Formula  Space group  System  Functional  Remark  Result
amorphous Si3N4 with 4.3 F and 4.3 NH per nm²  -  surface N atom (bonded to H and 2 Si; 1.8 Å below the surface's top heavy atom; one of 5 alike)  r2SCAN on r2SCAN+rVV10 geometries  one small patch, and a learned potential made the glass; the surface is metastable, as it has a lower form  Bader charge of N (ground state) -1.97 e; Bader charge of N (with the core hole, counting its charge) -1.63 e; range of the initial-state N 1s shifts over the like atoms (highest less lowest) 0.54 eV
wurtzite GaN  P63mc  B on Ga's site next to O on N's site, charge +1, atom: N with 1 B at 1.53 Å and 3 Ga at 2.03 Å, 1.5 Å from the defect  DFT (r2SCAN)  -  Bader charge of N (ground state) -1.82 e; change in the Bader charge of N (from the perfect crystal) -0.21 e
α-cristobalite SiO2(101) with 4.9 single silanols per nm²  -  N atom (in C10H26HfN3; bonded to H, C and Hf; accepting an H bond from O) of the adsorbed product of the step O-Hf(NEt2)3* → O-Hf(NHEt)(NEt2)2* + CH2=CH2 (earlier: Hf(NEt2)4 binds at O-H and loses NEt2 as HNEt2), coverage 0.61 per nm²  r2SCAN on r2SCAN+rVV10 geometries  the product may have lower forms  Bader charge of N (ground state) -1.33 e; Bader charge of N (with the core hole, counting its charge) -1.23 e; adsorbate's gain of Bader electrons with the core hole (which overstates the charge transfer) 0.15
pristine AlN(10-10)  -  surface N atom (bonded to 3 Al, and to Si of the adsorbate; 0.1 Å above the adsorbate-free surface's top heavy atom) beside reacted SiH(NMe2)3 (split into C4H13N2Si (on Al and N) and C2H6N (on Al)), adsorbate coverage of 1.08 per nm²  r2SCAN on r2SCAN+rVV10 geometries  other products may be lower  Bader charge of N (ground state) -2.38 e; Bader charge of N (with the core hole, counting its charge) -1.77 e
(2×2)-O_fcc/Ir(111) at θ_O = 0.25  -  N atom (bonded to 2 H and N, and to Ir of the surface) of intact adsorbed N2H4, adsorbate coverage of 0.98 per nm²  r2SCAN on r2SCAN+rVV10 geometries  -  Bader charge of N (ground state) -0.79 e; Bader charge of N (with the core hole, counting its charge) -1.02 e; adsorbate's gain of Bader electrons with the core hole (which overstates the charge transfer) 0.48
c-BN  -  H interstitial, q = +1  DFT (r2SCAN)  -  Bader charge of N (one atom 1.0 Å from the defect's centre) -1.79 e; Bader charge of B (one atom 1.4 Å from the defect's centre) 2.18 e; Bader charge of N (one atom 1.7 Å from the defect's centre) -2.18 e; Bader charge of B (mean over 2 atoms 1.9 Å from the defect's centre) 2.20 e; Bader charge of N (mean over 4 atoms 2.3 Å from the defect's centre) -2.20 e; Bader charge of B (mean over 3 atoms 2.3 Å from the defect's centre) 2.20 e
clean Ru(0001) surface  -  N atom (in C6H18N3Si; bonded to 2 C and Si) of reacted SiH(NMe2)3 (split into C6H18N3Si (on Ru) and H (on Ru)), adsorbate coverage of 0.99 per nm²  r2SCAN on r2SCAN+rVV10 geometries  other products may be lower  Bader charge of N (ground state) -1.54 e
pristine TiN(100)  -  N atom (in N2; bonded to N) of reacted N2O (split into N2 (on Ti) and O (on Ti)), adsorbate coverage of 0.86 per nm²  r2SCAN on r2SCAN+rVV10 geometries  other products may be lower  Bader charge of N (ground state) 0.24 e; Bader charge of N (with the core hole, counting its charge) -0.66 e; adsorbate's gain of Bader electrons with the core hole (which overstates the charge transfer) 1.09